PtRh2V3(110) surface in No. 123, 7.6 Å thick by PBEsol => work function 4.79 eV
CdSe(001) surface in No. 136, 8.6 Å thick by PBEsol => calculated band gap 1.53 eV; vs lab value: bulk CdSe (α, P63mc): band gap 1.74 eV (298 K)
NbSc2Si2 in No. 127, Zr atom occupying a Sc lattice site, 1 of 12 replaced by r2SCAN => lattice constant a 6.892 Å, lattice constant c 3.775 Å, mean distance from the doped site to its 6 nearest neighbours 2.795 Å, change in volume per atom -0.099 %
InCdRbCl6(11-20) surface in No. 149, 10.0 Å thick by PBEsol => surface energy 0.18 J/m2
A15 AuNb3, Li atom occupying a Nb lattice site, 1 of 24 replaced by HSE06 => substitution energy 0.35 eV
HfSHBr in No. 160 by r2SCAN+D3(BJ) => volume 17.5 Å³/atom
Au4Sn2Bi3 in C2/m, (001) surface, 8.1 Å film by r2SCAN => calculated band gap 0.00 eV
alpha-WO3 in No. 130 by HSE06 (remark: doubtful: the cell's symmetry or starting geometry may have kept it from a lower structure) => calculated band gap 1.70 eV; vs lab value: WO3 (P21/c): band gap 2.7 eV
Ag5Se(10-10) surface in No. 189, 4.4 Å thick by AM05 => work function 3.99 eV
Ga3Ni2Ca2 in No. 12 by r2SCAN => calculated band gap 0.00 eV
W3MoSe3Te5 in Cm, Bi substituting for Se (site 3 of 3), 1 in 6 by r2SCAN+rVV10 (remark: doubtful: the moment doesn't fit the electron count, so bands are partly filled on this k-mesh) => net spin moment of the cell 0.724 μB, largest spin moment on one atom 0.200 μB
AuRuTa(110) surface in No. 107, 9.3 Å thick by PBEsol => work function 4.95 eV
Zn3Hg2SeS2Te2 in No. 8 by HSE06 => density 6.285 g/cm³, mean distance to the nearest neighbour 2.470 Å, lattice constant a 13.95 Å, lattice constant b 4.203 Å, lattice constant c 10.35 Å, β of the conventional cell 119.9 °
InTeS(001) surface in No. 63, 14.2 Å thick by r2SCAN => work function 4.92 eV
Cd5Se2Te3 in Imm2, neutral Te vacancy (site 2 of 2), 30-atom cell by HSE06 => mean outward shift of the defect site's first shell of neighbours -0.106 Å, largest shift of a host atom 0.906 Å
Al3In2P5(100) surface in No. 5, 17.8 Å thick by TASK => ionization energy 4.96 eV
BiPd5Mn in No. 123, neutral Mn on the Pd site (10-fold site), 28-site supercell by OFR2 => density of states within about 0.4 eV of the Fermi level 0.416 states/eV per atom, spin polarisation near the Fermi level 7.86 %, net spin moment of the cell 22.86 μB, largest spin moment on one atom 4.032 μB
AuCs2H5(100) surface in No. 107, 12.4 Å thick by WC => ionization energy 3.13 eV
Co2La6N(110) surface in No. 12, 11.2 Å thick by r2SCAN+rVV10+SOC => density of states within about 0.2 eV of the Fermi level 0.955 states/eV per atom
PbSnTe2 in R3m, (11-20) surface, 6.6 Å film by HSE06 => calculated smallest direct gap 1.042 eV
stannite SnCdAg2S4, As atom occupying a S lattice site, 1 of 16 replaced by r2SCAN => substitution energy 1.57 eV
SnHfS2Se2 in No. 12, P atom occupying a S lattice site (next to 3 Sn), 1 of 8 replaced by HSE06+D3(BJ) => calculated gap between filled and empty levels 0.000 eV
GaIn2Mg3Ba3 in No. 189 by PBEsol => lattice constant a 8.005 Å, lattice constant c 5.046 Å, density 4.651 g/cm³, mean distance to the nearest neighbour 3.211 Å, mean distance from Ga to its 9 nearest neighbours 3.201 Å
Cd5Rh6Mn in No. 65 by PET-OMat-S (machine-learned potential) => bulk modulus 136 GPa